First-principles data

formula	case	theory	remark	energy of segregation from the most favorable bulk W site (negative for exothermic segregation) [eV]
asymmetric Σ75 boundary between bcc W grains with (3 -4 0) and (2 -11 10) boundary planes, misorientation 52.2°, with an interstitial C atom	135 sites prescreened with a machine-learned potential, this one at rank 3 from the most stable, 0.66 solute atoms per square nanometre	DFT-r2SCAN	not checked against measurements	-2.61